Crystal & System & Functional & Remark & Result \\
\hline
SiO₂(101)-supported Cu_6 (α-cristobalite phase, 2.4 –OSiMe3 and 2.4 –OH per nm² of surface) & most favorable adsorption geometry found, cluster unreacted with the surface & r²SCAN+rVV10 & this method missed its lab check; an atom lies within the surface; may include a change of the surface itself; includes the cost of raising sunken adatoms to the surface & binding energy per atom relative to isolated adatoms (positive = bound) 1.70 eV; dissociation energy for loss of one atom as an isolated adatom 2.51 eV \\
Sn3 cluster on Ta(110) & most favorable adsorption geometry found, cluster unreacted with the surface & GGA-PBEsol & the same calculation in r2SCAN+rVV10 missed its lab check & binding energy per atom relative to isolated adatoms (positive = bound) 0.28 eV; dissociation energy for loss of one atom as an isolated adatom 0.45 eV \\
a 3-atom Al cluster on W(110) & lowest form found, unreacted with the surface & r²SCAN+rVV10 & this method missed its lab check & binding energy per atom relative to isolated adatoms (positive = bound) 0.25 eV; dissociation energy for loss of one atom as an isolated adatom 0.39 eV; excess energy per atom relative to the bulk metal -0.80 eV; mean adsorption energy per atom relative to free atoms (positive = exothermic) 4.53 eV \\
supported Cu_2 cluster on bare c-TaN(100) with a distorted substrate & most favorable adsorption geometry found, cluster unreacted with the surface & GGA-PBEsol & the same calculation in r2SCAN+rVV10 missed its lab check; a soft, vacancy-free slab, unlike the real crystal & binding energy per atom relative to isolated adatoms (positive = bound) 0.48 eV; dissociation energy for loss of one atom as an isolated adatom 0.96 eV; excess energy per atom relative to the bulk metal 1.21 eV; mean adsorption energy per atom relative to free atoms (positive = exothermic) 2.87 eV \\
a 2-atom Sb cluster on monolayer WS2 & lowest form found, unreacted with the surface & GGA-PBEsol & the same calculation in r2SCAN+rVV10 missed its lab check & binding energy per atom relative to isolated adatoms (positive = bound) 1.62 eV; dissociation energy for loss of one atom as an isolated adatom 3.24 eV; mean adsorption energy per atom relative to free atoms (positive = exothermic) 1.82 eV \\
copper cluster (n = 2) on a bare alpha-phase MoO₃(010) substrate & most favorable adsorption geometry found, cluster unreacted with the surface & GGA-PBEsol & the same calculation in r2SCAN+rVV10 missed its lab check; may include a change of the surface itself & binding energy per atom relative to isolated adatoms (positive = bound) 0.14 eV; dissociation energy for loss of one atom as an isolated adatom 0.27 eV; excess energy per atom relative to the bulk metal 0.94 eV; mean adsorption energy per atom relative to free atoms (positive = exothermic) 3.14 eV \\
clean RuAl(110) surface with an adsorbed Rh_3 cluster & most favorable adsorption geometry found, cluster unreacted with the surface & r²SCAN+rVV10 & this method missed its lab check; the program warned about an electronic state; the slab's magnetism may be an artefact & binding energy per atom relative to isolated adatoms (positive = bound) 0.38 eV; dissociation energy for loss of one atom as an isolated adatom 0.71 eV; excess energy per atom relative to the bulk metal 0.58 eV; mean adsorption energy per atom relative to free atoms (positive = exothermic) 5.20 eV \\
a 6-atom Pd cluster on Ru(0001) & lowest form found, unreacted with the surface & RPBE & the same calculation in r2SCAN+rVV10 missed its lab check; a larger cell may hold a lower, longer shape & binding energy per atom relative to isolated adatoms (positive = bound) 0.22 eV; dissociation energy for loss of one atom as an isolated adatom 0.38 eV; mean adsorption energy per atom relative to free atoms (positive = exothermic) 3.29 eV; reaction energy for dissociation into adsorbed fragments of 4 and 2 atoms 0.57 eV; reaction energy for dissociation into adsorbed fragments of 3 and 3 atoms 0.54 eV \\
a 6-atom Ta cluster on Ti(0001) & lowest form found, unreacted with the surface & r²SCAN+rVV10 & this method missed its lab check; the slab's magnetism may be an artefact & binding energy per atom relative to isolated adatoms (positive = bound) 1.24 eV; dissociation energy for loss of one atom as an isolated adatom 1.61 eV; excess energy per atom relative to the bulk metal 1.12 eV; mean adsorption energy per atom relative to free atoms (positive = exothermic) 7.19 eV; reaction energy for dissociation into adsorbed fragments of 4 and 2 atoms 2.04 eV; reaction energy for dissociation into adsorbed fragments of 3 and 3 atoms 1.14 eV \\
clean TaC(100) surface with an adsorbed Ir_5 cluster & most favorable adsorption geometry found, cluster unreacted with the surface & r²SCAN+rVV10 & this method missed its lab check; a larger cell may hold a lower, longer shape & binding energy per atom relative to isolated adatoms (positive = bound) 0.82 eV; dissociation energy for loss of one atom as an isolated adatom 0.97 eV; excess energy per atom relative to the bulk metal 1.08 eV; mean adsorption energy per atom relative to free atoms (positive = exothermic) 6.50 eV; reaction energy for dissociation into adsorbed fragments of 3 and 2 atoms 0.82 eV \\
clean TiN(100) surface with an adsorbed Sb_6 cluster & most favorable adsorption geometry found, cluster unreacted with the surface & GGA-PBEsol & the same calculation in r2SCAN+rVV10 missed its lab check & binding energy per atom relative to isolated adatoms (positive = bound) 0.17 eV; dissociation energy for loss of one atom as an isolated adatom -0.01 eV; mean adsorption energy per atom relative to free atoms (positive = exothermic) 2.98 eV; reaction energy for dissociation into adsorbed fragments of 4 and 2 atoms 0.37 eV; reaction energy for dissociation into adsorbed fragments of 3 and 3 atoms 0.19 eV \\
a 4-atom Rh cluster on Rh(111) & lowest form found, unreacted with the surface & RPBE & the same calculation in r2SCAN+rVV10 missed its lab check; its magnetic state differs between methods & binding energy per atom relative to isolated adatoms (positive = bound) 0.53 eV; dissociation energy for loss of one atom as an isolated adatom 0.75 eV; excess energy per atom relative to the bulk metal 0.81 eV; mean adsorption energy per atom relative to free atoms (positive = exothermic) 4.18 eV; reaction energy for dissociation into adsorbed fragments of 2 and 2 atoms 1.03 eV \\
platinum cluster (n = 4) on a bare alpha-phase Al₂O₃(0001) substrate & most favorable adsorption geometry found, cluster unreacted with the surface & rev-vdW-DF2 & the same calculation in r2SCAN+rVV10 missed its lab check; the flat form isn't level & binding energy per atom relative to isolated adatoms (positive = bound) 1.63 eV; dissociation energy for loss of one atom as an isolated adatom 2.52 eV; excess energy per atom relative to the bulk metal 1.84 eV; reaction energy for dissociation into adsorbed fragments of 2 and 2 atoms 2.91 eV \\
Ir_4 on graphene & most favorable adsorption geometry found, cluster unreacted with the surface & rev-vdW-DF2 & the same calculation in r2SCAN+rVV10 missed its lab check & binding energy per atom relative to isolated adatoms (positive = bound) 2.54 eV; dissociation energy for loss of one atom as an isolated adatom 3.78 eV; excess energy per atom relative to the bulk metal 3.65 eV; mean adsorption energy per atom relative to free atoms (positive = exothermic) 4.06 eV; reaction energy for dissociation into adsorbed fragments of 2 and 2 atoms 3.58 eV \\
clean AlN(101̄0) surface with an adsorbed Pd_2 cluster & most favorable adsorption geometry found, cluster unreacted with the surface & r²SCAN+rVV10 & this method missed its lab check & binding energy per atom relative to isolated adatoms (positive = bound) 0.19 eV; dissociation energy for loss of one atom as an isolated adatom 0.37 eV; mean adsorption energy per atom relative to free atoms (positive = exothermic) 3.24 eV \\
Au 2-mer on clean Ge(100) reconstructed p(2×2) with buckled dimers & most favorable adsorption geometry found, cluster unreacted with the surface & r²SCAN+rVV10 & this method missed its lab check; may include a change of the surface itself & binding energy per atom relative to isolated adatoms (positive = bound) 0.09 eV; dissociation energy for loss of one atom as an isolated adatom 0.18 eV; excess energy per atom relative to the bulk metal 0.59 eV; mean adsorption energy per atom relative to free atoms (positive = exothermic) 3.23 eV \\